Computed values

Cu2V in Cmcm, on the lattice of VAu2; PBEsol; density of electronic states g(E) within roughly 0.4 eV on either side of the Fermi level 0.985 states/eV per atom; largest atomic spin magnetic moment 2.036 μ_B
Ag2MgS2 in P2_1/c; PET-OMAD-S (machine-learned potential) (remark: without LO-TO splitting); highest-frequency Γ mode without LO–TO splitting 361 cm^-1
GeIr4Si3Zr4 in Pm, -1.5% uniaxial strain along [100]; r²SCAN; lattice parameter along the a axis 6.481 Å; b-axis length 3.999 Å; lattice parameter c 7.463 Å; ρ_calc 11.08 g/cm^3; mean distance to the closest neighbouring atom 2.566 Å; shortest center-to-vertex distance in the Ge coordination polyhedron 2.524 Å
monoclinic BaBiO3 in C2/m; HSE06; shortest center-to-vertex distance in the Bi coordination polyhedron 2.108 Å; longest Bi–neighbour distance in the first coordination sphere 2.312 Å
Ag6BiCo3Sn2 in P3m1; PET-OMat-S (machine-learned potential); B0 82 GPa
AgCu3Te4Ti in I222, -1.6% biaxial strain in the (001) plane; ωB97X; theoretical electronic band gap 5.33 eV
Ag2La4MgZn in R-3m; PBEsol (remark: without LO-TO splitting); highest-frequency Γ mode without LO–TO splitting 197 cm^-1
Br6TlV in F-43m; HSE06; ρ_calc 4.356 g/cm^3; mean distance to the closest neighbouring atom 2.573 Å; lattice parameter along the a axis 10.39 Å; average distance from the Tl site to its 12 nearest neighbors 3.676 Å
AlBNa2Se4 in I-4; SevenNet-l3i5 (machine-learned potential); mean atomic volume 24.0 A^3/atom
Cd5MgSTe5 in Pmm2; GLLB-SC; me* 0.12 m_e
Ag2AlCu2Ga2InSe4Te4 in C2, +1% biaxial strain in the (100) plane; r²SCAN; theoretical electronic band gap 0.60 eV
Cr3Ge in Fm-3m, +1% biaxial strain in the (111) plane; LDA (VWN); density of electronic states g(E) within roughly 0.2 eV on either side of the Fermi level 1.075 states/eV per atom; Fermi velocity averaged over the Fermi surface 2.447 10⁵ m/s; spin polarisation near the Fermi level -5.98 %; largest atomic spin magnetic moment 0.576 μ_B
AlH6Lu in R-3m, at 2 GPa; LDA; me* 0.26 m_e
Ba4PPt in P2/m; PET-OMat-S (machine-learned potential); lowest optical phonon frequency at Γ (imaginary shown as negative) 41.47 cm^-1
HgI in F-43m, at 0.5 GPa; LDA (remark: doubtful: it includes the strain energy of another functional's geometry); enthalpy relative to the I4/mmm phase 391.9 meV atom⁻¹
PdSnSe3 in C2/m; r²SCAN; me* 0.32 m_e
Mo4SeTe7 in P3m1, -1.2% biaxial strain in the (0001) plane; r2SCAN+rVV10 (remark: doubtful: two programs disagree under rev-vdW-DF2); me* 0.80 m_e
AgAsMnTe4Zn in I-4; r²SCAN; magnetic moment per atom 0.62 μB/atom
Ag2AuBiSn in P3m1, on the lattice of AuIn2SnBi; WC; density of electronic states g(E) within roughly 0.2 eV on either side of the Fermi level 0.533 states/eV per atom
YCuAlGa in Cmc21; r²SCAN; ρ_calc 5.832 g/cm^3; mean distance to the closest neighbouring atom 2.658 Å; lattice parameter along the a axis 4.273 Å; b-axis length 10.04 Å; lattice parameter c 6.618 Å; average distance from the Cu site to its 9 nearest neighbors 2.725 Å
S8Sn2TaZr in P2/m, +2.4% biaxial strain in the (100) plane; optB88-vdW; density of electronic states g(E) within roughly 0.4 eV on either side of the Fermi level 0.223 states/eV per atom
HgSe4Zn3 in P-4m2; r²SCAN; B0 61 GPa
AlGa4InN6 in Cmmm, +0.8% uniaxial strain along [001]; rev-vdW-DF2; E(ε) − E(0) 0.429 meV atom⁻¹; uniaxial normal stress (compression negative) 1.690 GPa
O in P4_2/mnm; rVV10; me* 1.65 m_e
Fe3Ni7 in C2/m, +1.5% biaxial strain in the (001) plane; PBEsol; mean atomic volume 10.8 A^3/atom
C6H2Ga2Cl2O4 in P-1; r2SCAN+D3(BJ); theoretical electronic band gap 1.57 eV
AgLuMo2O8 in P-3m1; HSE06; lattice parameter along the a axis 5.922 Å; lattice parameter c 6.674 Å; ρ_calc 4.938 g/cm^3; mean distance to the closest neighbouring atom 1.856 Å; shortest center-to-vertex distance in the Ag coordination polyhedron 2.627 Å; longest Ag–neighbour distance in the first coordination sphere 2.627 Å
ScAgSe2 in R-3m; r²SCAN; mean atomic volume 22.0 A^3/atom
Ta4AuC2P in P-6m2; PBEsol; mean atomic volume 13.9 A^3/atom
SeSn2Te in Cm, -0.5% uniaxial strain along [100]; rev-vdW-DF2; mean atomic volume 29.8 A^3/atom
AgMgInTe3 in Cm; MACE-MPA-0 (machine-learned potential); mean atomic volume 35.0 A^3/atom
Ag2Au7 in P-31m; SevenNet-l3i5 (machine-learned potential); ΔEf -0.03 eV atom⁻¹